DFT results

[HSE06] MgRuPd₂ [P4/mmm]: second-order elastic constant C44 = 88.06 GPa
[HSE06] ZrPtGe [F-43m], (001) in-plane biaxial strain of -3%: calculated bandgap energy = 1.47 eV